Calculated properties

Calculations on the dissociative (e,2e) ionization of gas-phase SnH(NH<sub>2</sub>)<sub>3</sub> to NH<sub>2</sub>⁺ and neutral SnH(NH<sub>2</sub>)<sub>2</sub> with r2SCAN-D4//ωB97X-D3(BJ) (remark: not checked against measurements) yield a reaction threshold energy from thermochemistry at 0 K of 13.93 eV.

With optB88-vdW//rev-vdW-DF2, we obtain for N<sub>2</sub> on (131)-oriented C54 TiSi<sub>2</sub> with a mixed Si/Ti terminating layer (crystal axes chosen so that a < b < c) (remark: the same calculation in rev-vdW-DF2 missed its lab check on binding energies) a Gibbs adsorption energy within the harmonic approximation at 200 °C and 10 Pa of 0.36 eV, a Gibbs adsorption energy within the harmonic approximation at 300 °C and 10 Pa of 0.60 eV and a Gibbs adsorption energy within the harmonic approximation at 400 °C and 10 Pa of 0.84 eV.

With r2SCAN, we obtain for an O atom (bonded to 2 In and 2 Zn; 3.19 Å from the defect) at an O vacancy (charge +2; the missing O was bonded to 1 In and 2 Ga; nearest metals Ga at 1.9 Å, Ga at 2.2 Å, In at 2.3 Å, Zn at 2.8 Å and Zn at 2.9 Å) in non-crystalline InGaZnO<sub>4</sub> (remark: such values missed their lab check; a learned potential made the glass) a ¹⁷O quadrupole coupling C_Q (eQV_zz/h) of 2.38 MHz and an EFG tensor asymmetry of 0.34.

Calculations on Ru self-diffusion along the coincidence interface of Ru(0001) with β-Si3N4(0001) (25:3 supercell match, relative rotation 30°, with the strain (2.6% and 2.6%) applied to Si<sub>3</sub>N<sub>4</sub>) with PBEsol (remark: the same calculation in r2SCAN missed its lab check; an idealized interface) yield a vacancy migration barrier along [2-1-10] (Ru vacancy) of 2.20 eV and a vacancy migration barrier along [01-10] (Ru vacancy) of 2.20 eV.

Calculations on a free-standing (111) film of 5 cation layers cut from polar orthorhombic (Pca21) ZrO2 (polar axis c, in-plane lattice relaxed, with areas as cut, bare) with r2SCAN+rVV10 (remark: this method missed its lab check) yield an interlayer relaxation between cation layers 1 and 2 relative to the bulk (numbered from the positive polar surface) of 0.8 %, an interlayer relaxation between cation layers 2 and 3 relative to the bulk (numbered from the positive polar surface) of 1.9 %, an interlayer relaxation between cation layers 3 and 4 relative to the bulk (numbered from the positive polar surface) of 1.9 % and an interlayer relaxation between cation layers 4 and 5 relative to the bulk (numbered from the positive polar surface) of 1.3 %.

Calculations on a C atom (in C7H20NSi, which has no bond to the surface; bonded to 3 H and Si; one of 3 alike) of reacted SiMe3(NEt2) (turned into C7H20NSi (with H from the slab, with no bond to the surface)) on am-SiO<sub>2</sub> with a surface OH concentration of 4.1 per nm² (surface coverage 0.69 nm⁻²) with r2SCAN ΔSCF on r2SCAN+rVV10 geometries (remark: not checked against measurements; one small patch, and a learned potential made the glass; the surface is metastable, as it has a lower form; other products may be lower) yield a core-level C 1s binding-energy shift (relative to C bonded to 3 H and Si in gaseous SiMe3(NEt2)) of 0.53 eV, an initial-state part of the C 1s shift (relative to C bonded to 3 H and Si in gaseous SiMe3(NEt2)) of 1.18 eV and a final-state (screening) part of the C 1s shift (relative to C bonded to 3 H and Si in gaseous SiMe3(NEt2)) of -0.65 eV.

Calculations on silicon at the Σ9 (114)[1-10] symmetric tilt grain boundary in bcc tungsten (1 solute atom per 0.85 nm²) with r2SCAN (remark: not checked against measurements) yield a surface segregation energy from a substitutional site in bulk W, solute at its most stable site on either fracture surface (negative if bound) of -2.87 eV.

Calculations on the aqueous cleavage of the Si-O bond of Si(OH)F2-OSiH3 (a cluster model of SiO2) by water (helped by F⁻) (3 further explicit waters, etchant at 1 mol/L, associative path) with r2SCAN-D4/SMD//B3LYP-D4 (remark: this method missed its lab check) yield a G(reactant complex) − G(separated reactants) at 25 °C of 2.8 kJ/mol, a G<sub>rel</sub> of the Si–O bond-forming, H-transfer transition state TS1 (25 °C, zero at separated reactants) of 34.0 kJ/mol, a free energy of the adduct intermediate relative to the isolated reactants at 25 °C of -1.4 kJ/mol, a ΔG(TS2, Si–O cleavage + H transfer) vs. separated reactants at 25 °C of 25.3 kJ/mol and a ΔG of the product complex vs. separated reactants (25 °C) of -5.5 kJ/mol.